Simulation summary

When Pb8Cr7SiO32 (space group P1) is calculated with DFT-r2SCAN, the magnetization M is 0.00 μ_B/atom.
When LiFeO2 (space group Pna21, orthorhombic) is calculated with r²SCAN+U, the magnetization M is 0.00 μ_B/atom.
We ran r²SCAN+rVV10 on Ag3TeBr (space group P213, cubic) and found that its magnetization M is 0.00 μ_B/atom.
When BaMg6Al6Ti2O20 (space group R-3, rhombohedral) is calculated with r²SCANh, the magnetization M is 0.00 μ_B/atom.
When Li3ScI6 (space group P31m, trigonal) is calculated with DFT-r2SCAN, the magnetization M is 0.00 μ_B/atom.
When Co3PtCu2 (space group P-3m1, trigonal) is calculated with DFT-r2SCAN (remark: the magnetic order is undecided), the magnetization M is 1.00 μ_B/atom.
When Ba5Sn3O (space group I4/mcm, tetragonal) is calculated with r²SCAN+rVV10, the magnetization M is 0.20 μ_B/atom.
When Na4In2Te3 (space group R-3m, rhombohedral) is calculated with r²SCAN+rVV10, the magnetization M is 0.00 μ_B/atom.
When monazite-type YPO4 is calculated with r²SCAN+rVV10, the magnetization M is 0.00 μ_B/atom.
We ran r²SCAN+rVV10 on Cs3SbO (space group P-4m2, tetragonal) and found that its magnetization M is 0.00 μ_B/atom.
We ran DFT-r2SCAN on Co9Ru9InGaAl16 (space group Pmmm, orthorhombic) and found that its magnetization M is 0.00 μ_B/atom.
When CsScSe2 (space group R3m) is calculated with DFT-r2SCAN, the magnetization M is 0.00 μ_B/atom.
We ran DFT-r2SCAN on TaNi6Be (space group Fm-3m, cubic) (remark: the magnetic order is undecided) and found that its magnetization M is 0.07 μ_B/atom.
When PbTiI6 (space group P-3m1) is calculated with DFT-r2SCAN, the magnetization M is 0.00 μ_B/atom.
When Ba4Sb6O19 (space group I41/amd, tetragonal) is calculated with DFT-r2SCAN, the magnetization M is 0.00 μ_B/atom.
We ran DFT-r2SCAN on Ti2ReRu5Al4 (space group P-3m1, trigonal) and found that its magnetization M is 0.00 μ_B/atom.